{"formula": "Sc₃Pd₂Al₃Ga", "sg": "P6̄, hexagonal", "xc": "MACE-MPA-0 (machine-learned potential)", "E_f [eV atom⁻¹]": -0.79}
{"formula": "PtV2Te6", "sg": "C2/m", "xc": "MS-B86bl", "remark": "doubtful: it includes the strain energy of another functional's geometry", "E_f [eV atom⁻¹]": -0.36}
{"formula": "tin(IV) oxide", "sg": "Fd3̄m, cubic", "xc": "rSCAN", "E_f [eV atom⁻¹]": -1.65, "observed": "SnO2 (tetragonal, P42/mnm): formation enthalpy = -577.63 kJ/mol (298 K)"}
{"formula": "CaAgZnSi₂", "sg": "I4̄m2, tetragonal", "xc": "RPA@r²SCAN", "E_f [eV atom⁻¹]": -0.25}
{"formula": "CaZr₂Pt₃", "sg": "P4/mmm, tetragonal", "xc": "vdW-DF2", "remark": "doubtful: it includes the strain energy of another functional's geometry", "E_f [eV atom⁻¹]": -1.05}
{"formula": "YSbSe3", "sg": "Cc", "xc": "DFT (r2SCAN)", "remark": "doubtful: it includes the strain energy of another functional's geometry", "E_f [eV atom⁻¹]": -1.11}
{"formula": "Mo4GeC2As", "sg": "P-6m2", "xc": "DFT (PBEsol)", "E_f [eV atom⁻¹]": -0.16}
{"formula": "Fe₆Co₂PtNi", "sg": "P4mm, tetragonal", "xc": "MACE-MPA-0 (machine-learned potential)", "E_f [eV atom⁻¹]": -0.04}
{"formula": "Al₇Sb₅As₂", "sg": "R3m, rhombohedral", "xc": "DFT-LDA", "remark": "doubtful: it includes the strain energy of another functional's geometry", "E_f [eV atom⁻¹]": -0.23}
{"formula": "WNb₂O₆", "sg": "C222, orthorhombic", "xc": "hybrid DFT (HSE06)", "remark": "doubtful: it includes the strain energy of another functional's geometry", "E_f [eV atom⁻¹]": -1.95}
{"formula": "TiTa₂Mo", "sg": "Fm3̄m, cubic", "xc": "WC", "remark": "doubtful: it includes the strain energy of another functional's geometry", "E_f [eV atom⁻¹]": -0.04}
{"formula": "IrRh₃", "sg": "Pm3̄m, cubic", "xc": "SOGGA", "E_f [eV atom⁻¹]": -0.01}
{"formula": "In₄Ga₃AlSb₈", "sg": "P4̄m2, tetragonal", "xc": "PET-OMat-S (machine-learned potential)", "E_f [eV atom⁻¹]": -0.11}
{"formula": "MgCdZnHgSe₄", "sg": "Pmm2, orthorhombic", "xc": "PBEsol+D3(BJ)", "E_f [eV atom⁻¹]": -0.56}
{"formula": "C₉H₇Sb₃", "sg": "P1̄, triclinic", "xc": "HSE06+D3(BJ)", "remark": "doubtful: it includes the strain energy of another functional's geometry", "E_f [eV atom⁻¹]": 0.46}
{"formula": "mu-Nb₆Ni₇", "xc": "DFT (PBEsol)", "E_f [eV atom⁻¹]": -0.25}
{"formula": "La₄ZnPdN₄", "sg": "Cmmm, orthorhombic", "xc": "DFT (PBEsol)", "E_f [eV atom⁻¹]": -1.16}
{"formula": "PtNi₇Ge₄", "sg": "P3̄m1, trigonal", "xc": "DFT (PBEsol)", "E_f [eV atom⁻¹]": -0.34}
{"formula": "CrFe₅Pt", "sg": "R3m, rhombohedral", "xc": "DFT (r2SCAN)", "remark": "doubtful", "E_f [eV atom⁻¹]": 0.13}
{"formula": "C₁₂H₁₆CdN₂S₈", "sg": "C2/m, monoclinic", "xc": "HSE06+D3(BJ)", "remark": "doubtful: it includes the strain energy of another functional's geometry", "E_f [eV atom⁻¹]": -0.04}
{"formula": "SrCaCu₄O₆", "sg": "Pmm2, orthorhombic", "xc": "GAM", "remark": "doubtful: it includes the strain energy of another functional's geometry", "E_f [eV atom⁻¹]": -1.03}
{"formula": "Na₄SrCSe", "sg": "P6̄m2, hexagonal", "xc": "DFT-LDA", "remark": "doubtful: it includes the strain energy of another functional's geometry", "E_f [eV atom⁻¹]": 0.08}
{"formula": "strontium hexafluorogermanate", "sg": "R3̄m, rhombohedral", "xc": "DFT (r2SCAN)", "E_f [eV atom⁻¹]": -3.34}
{"formula": "WTiS₂Se₂", "sg": "P6̄m2, hexagonal", "xc": "rev-vdW-DF2", "E_f [eV atom⁻¹]": -0.94}
{"formula": "Ca₂PdIr₃Ge₂P₂", "sg": "C2, monoclinic", "xc": "DFT (PBEsol)", "E_f [eV atom⁻¹]": -0.77}
{"formula": "MgAu₈", "sg": "I4/mmm, tetragonal", "xc": "DFT (r2SCAN)", "E_f [eV atom⁻¹]": -0.19}
{"formula": "BaMgNH", "sg": "P6₃mc, hexagonal", "xc": "PET-MAD-S 1.6 (machine-learned potential)", "E_f [eV atom⁻¹]": -0.59}
{"formula": "InAl₄Sb₂As₃", "sg": "I4̄m2, tetragonal", "xc": "hybrid DFT (HSE06)", "E_f [eV atom⁻¹]": -0.41}
{"formula": "PdNi7Ge4", "sg": "P-3m1", "xc": "DFT (r2SCAN)", "remark": "doubtful: it includes the strain energy of another functional's geometry", "E_f [eV atom⁻¹]": -0.26}
{"formula": "ZrTi₂WC₄", "sg": "C2/m, monoclinic", "xc": "DFT (r2SCAN)", "E_f [eV atom⁻¹]": -0.79}
{"formula": "U₂Mn", "sg": "P6/mmm, hexagonal", "xc": "MS1", "remark": "doubtful", "E_f [eV atom⁻¹]": -0.02}
{"formula": "Cd6Rh2Pt", "sg": "P-3m1", "xc": "MACE-MPA-0 (machine-learned potential)", "E_f [eV atom⁻¹]": -0.11}